{"compound": "orthorhombic Rh5AgZn6", "space_group": "Immm, No. 71", "method": "r²SCAN", "reaction energy for release of solid zinc [eV per Zn atom]": 0.61, "mass fraction released as Zn in the first step [%]": 6.4}